{"formula": "low-density a-InGaZnO4 (ρ = 4.75 g/cm³)", "case": "In atom (bonded to 4 O and 1 H; to 6 O without the defect; 1.91 Å from the defect) at an O vacancy holding one H (charge -1; as H on metal; the missing O was bonded to 1 In and 3 Zn; nearest metals Zn at 1.7 Å, In at 2.0 Å, Zn at 2.3 Å, Zn at 3.1 Å and Zn at 3.2 Å)", "xc": "r²SCAN", "remark": "such values missed their lab check, which had only other elements; a learned potential made the glass; it may ionize in a larger cell; metals trap two of the electrons, and in HSE06 such forms are almost never as stable as charge +1", "quadrupole coupling C_Q of ¹¹⁵In [MHz]": -163, "field-gradient asymmetry η": 0.68}
{"formula": "amorphous SiO2 with 4.1 OH/nm²", "case": "full inhibitor layer of pyridine (bound by pyridine → pyridine*), 1.45 nm² cell, 2.1 molecules per nm²", "xc": "transition-state theory on HSE06-D3(BJ)//r2SCAN+rVV10", "remark": "r2SCAN+rVV10 missed its lab check on layers' densities and losses; one more molecule would fit; one patch of a glass that a learned potential made; the slab has a lower form; this layer may not form", "log10 of the rate constant of molecular desorption in s⁻¹ (150 °C)": 8.3, "log10 of the rate constant of molecular desorption in s⁻¹ (250 °C)": 9.9, "log10 of the rate constant of molecular desorption in s⁻¹ (350 °C)": 11.0, "log10 of the rate constant of molecular desorption in s⁻¹ (450 °C)": 11.8}